{"compound": "YVO₃ (201)", "space_group": "Pnma", "method": "r2SCAN+rVV10", "remark": "may be polar", "E_surf [J m-2]": 1.83}
{"compound": "NdAsTe (102)", "space_group": "Pnma", "method": "r2SCAN+rVV10", "E_surf [J m-2]": 0.90}
{"compound": "AlSbI₆ (201̄)", "space_group": "C2/m", "method": "r2SCAN+rVV10", "E_surf [J m-2]": 0.10}
{"compound": "Bi3AsSe3", "space_group": "P21/m", "system": "(001) surface", "method": "r2SCAN", "E_surf [J m-2]": 0.11}
{"compound": "Tl₃AsSe₃ (112̄0)", "space_group": "R3m", "method": "r2SCAN", "E_surf [J m-2]": 0.23}
{"compound": "KCu₄As₂ (0001)", "space_group": "R3̄m", "method": "r2SCAN", "E_surf [J m-2]": 0.51}
{"compound": "Sr₂PO₃N (100)", "space_group": "Pnma", "method": "r2SCAN", "remark": "perhaps lowered by a distortion", "E_surf [J m-2]": 0.98}
{"compound": "SrSiP₂ (111)", "space_group": "C2/c", "method": "r2SCAN", "E_surf [J m-2]": 0.69}
{"compound": "Y₃Ni₂Al₉ (100)", "space_group": "Immm", "system": "no spin", "method": "r2SCAN", "remark": "perhaps lowered by a distortion", "E_surf [J m-2]": 1.39}
{"compound": "Mg₃In₂Se₆ (112̄0)", "space_group": "R3", "method": "r2SCAN+rVV10", "E_surf [J m-2]": 0.54}
{"compound": "alpha-rhombohedral B (101̄4)", "method": "r2SCAN", "E_surf [J m-2]": 3.21}
{"compound": "Lu₂TiO₅ (001)", "space_group": "Ama2", "method": "r2SCAN", "E_surf [J m-2]": 0.94}
{"compound": "LaPd₃Pt₂ (010)", "space_group": "Cmmm", "method": "r2SCAN", "E_surf [J m-2]": 1.53}
{"compound": "TiO(SO₄)", "space_group": "C2/c", "system": "(011) slab", "method": "r2SCAN", "E_surf [J m-2]": 0.63}
{"compound": "G-phase Hf₆Ni₁₆Si₇ (100)", "system": "no spin", "method": "r2SCAN", "E_surf [J m-2]": 2.64}
{"compound": "Pd₄Cu₃Ge (101)", "space_group": "I4/mmm", "method": "r2SCAN", "E_surf [J m-2]": 1.57}